Computed values

With ωB97M-V/SMD//B3LYP-D4 with no outer waters, we obtain for aqueous [Hg(C3H4N2)2(H2O)2]²⁺ (distorted seesaw, singlet, ligand bound by 2 ring N, protonated at ring N ×2; ligand, in any protonation state: pyrazole) a Hg–N(ring) Wiberg bond index of 0.39.